formula & method & remark & log10 of an upper bound on the high-pressure rate constant in s⁻¹ (200 °C) & log10 of an upper bound on the high-pressure rate constant in s⁻¹ (300 °C) & log10 of an upper bound on the high-pressure rate constant in s⁻¹ (400 °C) \\
\hline
the gas-phase reaction ReCp(CO)3 → ReCp(CO)2 + CO & a collision-limit estimate on ωB97M-V//PBE0-D3(BJ) & not checked against measurements & -12.7 & -7.4 & -3.7 \\
gas-phase reaction InH3(NH2Me) → InH3 + MeNH2 & a collision-limit estimate on PBE0-D3(BJ) & not checked against measurements & 7.6 & 9.2 & 10.3 \\